Simulation summary

PBEsol gives CoIrRuW (Pmmm) (+0.75% uniaxial deformation along [100]) a maximum first-shell bond length around iridium of 2.668 Å and an average transverse strain of -0.247 %.
PBE gives IrRu2HfO8 (Pmmm) ((100)-plane biaxial strain: +3%) a maximum first-shell bond length around iridium of 2.035 Å and a lattice strain Δd/d_0 of the (100) planes of -1.866 %.
r2SCAN predicts that IrRu3 (Pmm2) has a maximum first-shell bond length around iridium of 2.719 Å.
PBEsol gives NiPtIr2Si4 (Amm2) ((010)-plane biaxial strain: -3.6%) a maximum first-shell bond length around iridium of 2.597 Å and a lattice strain Δd/d_0 of the (010) planes of 8.230 %.